DFT results

* NbPd$_{14}$Au (P4/mmm): r²SCAN permittivity at 633 nm (ε1) -14, permittivity at 633 nm (ε2) 24
* Rb2LiYAt6 (Fm-3m): r2SCAN+rVV10 mean Bader charge (Rb) 0.87 e, mean Bader charge (Li) 0.90 e, mean Bader charge (Y) 1.89 e, mean Bader charge (At) -0.76 e
* Sr$_{3}$Pd$_{3}$Sb (Cmcm): r²SCAN interband ε2 (3 eV) 7.3, interband ε2 (5 eV) 3.9
* pyrite-type CdSe2 (Pa-3): r2SCAN+rVV10 distance to the next valence band 0.00 eV